Simulation summary

| Formula | Symmetry | System | Functional | Remark | Result |
|---|---|---|---|---|---|
| B2 AlPd | Pm-3m | uniaxial [110] strain of +1.6%, laterally clamped | PET-OMAD-S (machine-learned potential) | - | strain-induced change in total energy 2.598 meV atom⁻¹; uniaxial stress (tension positive) 3.663 GPa |
| rhombohedral ordered AlP<sub>0.5</sub>As<sub>0.5</sub> | R3m | +0.5% uniaxial strain parallel to [0001] | MACE-MPA-0 (machine-learned potential) | - | atomic volume 22.0 Å³ per atom |
| Mn5FeSn2 | Amm2 | - | DFT (PBEsol) | - | d<sub>max</sub> from Sn to its first coordination shell 2.716 Å |
| monoclinic HfO<sub>9</sub>Pb<sub>3</sub>SnZr | Pm | uniaxial [100] strain of +1%, laterally clamped | DFT (PBEsol) | - | calculated direct gap E<sub>g</sub>,dir 2.859 eV |
| GeBi3SbTe7 | P3m1 | - | rVV10 | without LO-TO splitting | highest phonon wavenumber at q = 0 (without LO–TO splitting) 151 cm-1 |
| monoclinic diniobium pentoxide | P2/m | - | DFT (r2SCAN) | doubtful: it includes the strain energy of another functional's geometry | total-energy difference E − E_Pmmn 19.66 meV atom⁻¹ |
| ZnGeBr5Cl | - | sheet | HSE06@PBE | doubtful | IP 7.78 eV |
| Zn8S4Se3Te | P3m1 | - | MACE-MPA-0 (machine-learned potential) | without LO-TO splitting | highest phonon wavenumber at q = 0 (without LO–TO splitting) 311 cm-1 |